Simulation summary

Q: What does vdW-DF2 give for delafossite CoPdO$_{2}$ in R-3m, #166 (+2.4% equibiaxial strain in (0001))?
A: The lowest zone-center optical phonon frequency (negative if imaginary) is 145.8 cm^-1.